Computed values

Y2La2O [P4/mmm], on the lattice of Y2Sc2O
functional: PBEsol
resistivity times mean free path, ρλ (along c): 9.774 10⁻¹⁶ Ω m²